Calculated properties

[r2SCAN+rVV10] ZnCdMg₆O₈ (C2/m), N_O (site 3 of 4), 6.25% N: calculated widest gap near the Fermi level = 1.835 eV, calculated gap between filled and empty levels = 0.177 eV
[r²SCAN] RuTl₂Cl₂Br₄ (C2/m): shortest distance between two atoms = 2.298 Å
[MS1] TaLaN₂O (Fmmm): onset of strong absorption (10 per μm) = 1.690 eV, reflectance at 589 nm = 31.73 %, refractive index at 589 nm = 3.371, extinction coefficient at 589 nm = 0.803, refractive index at 193 nm = 2.240, extinction coefficient at 193 nm = 1.113
[HISS] scandium oxyiodide, S_O (site 2 of 2) in a sheet, 1 in 8 (remark: doubtful): ionization energy = 6.79 eV
[MVS] ZnNiIrTa (I4̄m2), (100) slab, 7.8 Å film: density of states within about 0.2 eV of the Fermi level = 0.579 states/eV per atom
[MS1] Ga₄SrO₇ (C2/c) (remark: doubtful: it includes the strain energy of another functional's geometry): energy of formation = -2.19 eV/atom
[HSE12s] alpha-polonium, (110) slab, 11.7 Å film (remark: doubtful: it includes the strain energy of another functional's geometry): surface energy = 0.31 J/m2
[r²SCAN] Bi₃Ca₈AsO₂ (Amm2): mean distance from As to its 9 nearest neighbours = 3.206 Å
[PET-OMat-S (machine-learned potential)] Al₃NiRhRu (P4mm): elastic constant C44 = 105.8 GPa, Poisson's ratio (Hill average) = 0.261
[r2SCAN+D3(BJ)-ATM] RhCs₄O₄ (C2/m): energy of formation = -1.32 eV/atom
[r2SCAN+rVV10] L12 TaCo3 (Pm-3m), Sr substituting for Ta, 1 in 8: density of states within about 0.4 eV of the Fermi level = 0.946 states/eV per atom
[PET-OMat-S (machine-learned potential)] GaNiRh₂Sc₄ (R3̄m), (101̄0) slab, 5.2 Å film: surface energy = 1.36 J/m2
[HSE06] CrVTaC₂ (R3m): density of states within about 0.2 eV of the Fermi level = 0.548 states/eV per atom
[PET-MAD-S 1.6 (machine-learned potential)] Hg₄MgSTe₄ (Cm): volume = 33.3 Å³/atom
[LDA] PdAsO4 (I41md) (remark: doubtful: it includes the strain energy of another functional's geometry): energy of formation = -0.99 eV/atom
[LDA] RhSrKH₆ (F4̄3m), neutral Hᵢ, 36-atom cell: calculated widest gap near the Fermi level = 1.589 eV, calculated gap between filled and empty levels = 0.000 eV
[PET-OMAD-S (machine-learned potential)] V₈O (P4₂/mnm): elastic constant C44 = 44.84 GPa, Poisson's ratio (Hill average) = 0.365, longitudinal speed of sound in a polycrystal = 6.506 km/s, transverse speed of sound in a polycrystal = 2.996 km/s, elastic Debye temperature = 436.7 K
[PBEsol] GaInAg₂Sr (Imm2), neutral Gaᵢ, 25-atom cell: density of states within about 0.4 eV of the Fermi level = 0.417 states/eV per atom
[HSE06] Ca₆LiNa₂N₃Te₃ (C2/m): density = 3.686 g/cm³, mean distance to the nearest neighbour = 2.517 Å, lattice constant a = 11.46 Å, lattice constant b = 6.850 Å, lattice constant c = 8.251 Å, β of the conventional cell = 92.94 °
[HSE06] CuCoTi₂ (Fm3̄m), Zn_Cu, 1 in 8: density of states within about 0.4 eV of the Fermi level = 0.637 states/eV per atom
[HSE06] Cu₃FeZr₄ (P4/mmm), (110) slab, 11.3 Å film (remark: doubtful: it includes the strain energy of another functional's geometry): surface energy = 1.72 J/m2
[PBEsol] ScCuSe2 (P-3m1): bulk modulus = 87 GPa
[HSE06] ZnAg₂SiO₄ (Pc), In_Zn, 1 in 4: calculated widest gap near the Fermi level = 1.815 eV, calculated gap between filled and empty levels = 0.000 eV
[r²SCAN] NbTaHf₂Ge₂ (Immm), (001) slab, 14.7 Å film: work function = 3.16 eV